Simulation summary

tetragonal Ca2LaY(1 1 0) slab [#99], thickness t = 7.9 Å / DFT-HSE06 / density of states within about 0.2 eV of the Fermi level 0.927 states/eV per atom
Ca2Cu2Ga [C2/c], (100) surface, 13.7 Å film / HSE12s / density of states within about 0.2 eV of the Fermi level 0.410 states/eV per atom
Hf3Ru2Pd [P4/mmm], (110) surface, 9.0 Å film / BEEF-vdW / density of states within about 0.2 eV of the Fermi level 0.731 states/eV per atom
cubic NpTe(1 1 0) slab [#221], thickness t = 15.7 Å / MVS / density of states within about 0.2 eV of the Fermi level 0.412 states/eV per atom / spin polarisation near the Fermi level 24.39 % / largest spin moment on one atom 4.345 μB